RPBE + defect scattering theory run on TiSi2 in Fddd, Mg on Ti's site, with a the shortest axis and c the longest (remark: not checked against measurements) finished: direction-averaged residual resistivity per atomic percent in the dilute limit = 30.0 μΩ cm per at.%